Computed values

a free-standing (110) film of 8 cation layers cut from monoclinic (P21/c) Hf0.5Zr0.5O2 (Hf and Zr in alternate planes, with 3 H2O taken up on each face per 38 Å² cell) was studied in r²SCAN+rVV10 (remark: not checked against measurements; sensitive to the arrangement of H), where its cation layer 7–8 spacing change vs. bulk (layer 1 on the higher-E_vac side) equals 3.4 %.